With r²SCAN, initial state alone, we obtain for LiTiIr2 (I4/mmm, #139) (element: Ir) an average Ir 4f7/2 binding energy in the initial-state approximation of 59.54 eV and a largest initial-state Ir 4f7/2 core-level shift between any two sites of 0.14 eV.